Calculated properties

tetragonal Ra₂HfO₄ (I4/mmm)
functional: HSE06
net spin moment: 0.00 μB per atom

rhombohedral Cs₄Pt₃S₅ (R3̄)
functional: HSE06
calculated bandgap energy: 2.74 eV